Simulation summary

Q: What does MS2 give for hexagonal copper telluride (CuTe) (space group P6$_{3}$/mmc) (remark: doubtful: it includes the strain energy of another functional's geometry)?
A: The energy relative to the Pmmn structure is 58.81 meV/atom.

Q: What does r2SCAN+rVV10 give for HfZrO4 (space group P21/c) (remark: doubtful: it includes the strain energy of another functional's geometry)?
A: The energy relative to the Pmmn structure is 28.44 meV/atom.

Q: What does MACE-MPA-0 (machine-learned potential) give for rhombohedral magnesium zinc oxide (MgZnO$_{2}$) (space group R$\bar{3}$m)?
A: The energy relative to the Pmmn structure is 5.76 meV/atom.

Task: estimate the WC result for cubic magnesium cobalt oxide (MgCo$_{2}$O$_{4}$) (space group Fd$\bar{3}$m) (Fd-3m symmetry before optimization) (remark: doubtful: it includes the strain energy of another functional's geometry).
Answer: energy relative to the Pmmn structure -47.86 meV/atom

Q: What does DFT (LDA) give for Ta2O5 (space group Pbam) (remark: doubtful: it includes the strain energy of another functional's geometry)?
A: The energy relative to the Pmmn structure is 134.4 meV/atom.

Q: What does MACE-MPA-0 (machine-learned potential) give for cubic Ni$_{3}$Fe intermetallic (space group Fm$\bar{3}$m)?
A: The energy relative to the Pmmn structure is 103.9 meV/atom.

Q: What does DFT (PBE) give for tetragonal niobium oxide (Nb$_{2}$O$_{5}$) (space group I4/mmm) (remark: doubtful: it includes the strain energy of another functional's geometry)?
A: The energy relative to the Pmmn structure is 105.5 meV/atom.

Task: estimate the DFT (LDA) result for monoclinic vanadium oxide (V$_{2}$O$_{5}$) (space group C2/m).
Answer: energy relative to the Pmmn structure 121.9 meV/atom